According to r2SCAN meta-GGA, Mn (manganese metal) (space group R3c) has a Mn 3d PDOS per atom integrated over occupied states of 5.6 and a centroid of the occupied Mn 3d PDOS (EF = 0) of -3.24 eV.
At the r2SCAN meta-GGA level, Gd2AuGe (space group Amm2) shows an EFG Vzz (Ge) of -5.51 ×10²¹ V/m², an asymmetry parameter η of the Ge EFG tensor of 0.26, a magnitude of the Ge quadrupole coupling constant of 26.1 MHz and a maximum germanium nuclear quadrupole resonance (NQR) frequency of 4.33 MHz.
At the r²SCAN with spin–orbit coupling level, BaBe(PO4)F (space group Cc) shows a VB spin splitting of 19 meV, an α (VB spin splitting) of 0.16 eV Å and a conduction-band spin splitting of 0.00 meV.
According to r2SCAN meta-GGA, ZrTa2Mo (space group Immm) has a R(450 nm) of 50 %, a R(550 nm) of 51 %, a R(633 nm) of 57 % and a R(650 nm) of 57 %.
According to HSE06 hybrid DFT, Rb2NiOs3O12 (space group C2) has a calculated band gap Eg of 0.65 eV.
According to r2SCAN meta-GGA, CaFeOSe (space group Cmc21) has a shortest Fe–O distance of 1.89 Å, a shortest Ca–O distance of 2.32 Å and a shortest Fe–Se distance of 2.57 Å.
According to r²SCAN+rVV10, C15H9ClO (space group P21) has a CBM effective mass of 6.10 m₀.
At the r2SCAN meta-GGA level, GdWO4I (space group C2/m) shows a ΔEf of -2.58 eV per atom.
At the r2SCAN meta-GGA level, LaNi2GaN (space group Cmcm) shows a R(450 nm) of 46 %, a R(550 nm) of 53 %, a R(633 nm) of 57 % and a R(650 nm) of 57 %.
According to r²SCAN+U, NbWO4 (space group Cmmm) has an elastic stiffness C44 of 43.0 GPa, an elastic stiffness C55 of 135 GPa and an elastic stiffness C66 of 15.4 GPa.
At the r2SCAN meta-GGA level, Ra3TiO5 (space group I4/mcm) shows an electron density-of-states effective mass of 1.1 m₀, an effective density of states in the conduction band at 300 K of 2.9e+19 cm⁻³, an energy separation to the next conduction band of 0.48 eV, an effective hole mass of 1.2 m₀, a m*_DOS,h of 7.0 m₀ and an effective DOS Nv (T = 300 K) of 4.6e+20 cm⁻³.
At the r2SCAN meta-GGA level, SrAg10Zn2 (space group Fmmm) shows a spectral extent of optical hyperbolicity of 0.00 eV and an average interband ε₂ between 800 and 2500 nm of 48.